Computed values

According to PBEsol+SOC, a (110) slab of SrLaCoH6 (F-43m, No. 216) (d_slab = 5.1 Å) has a magnetic moment of 0.1 μB per atom.

According to GGA-PBEsol, AgCo4MnTe5Se3 (Cm, No. 8) has a magnetic moment of 0.3 μB per atom.

According to GGA-PBEsol, a (101) slab of Fe6Co2N (I4/mmm, No. 139) (d_slab = 4.1 Å) has a magnetic moment of 2.0 μB per atom.

According to HISS, the (110) surface of FeCoAl2 (Fm-3m) (4.0 Å film) has a magnetic moment of 1.0 μB per atom.

According to HSE03, MnCo2In (Fm-3m) has a magnetic moment of 1.7 μB per atom.

According to r²SCAN, Sr2CuOsO6 (I4/m, No. 87) (remark: doubtful) has a magnetic moment of 0.2 μB per atom.

At the r2SCAN+rVV10 level, a (11-20) slab of TaCrGaC (P-3m1, No. 164) (d_slab = 7.5 Å) shows a magnetic moment of 0.5 μB per atom.

At the r2SCAN+SOC level, LaFe2Si (R3m) shows a magnetic moment of 0.8 μB per atom.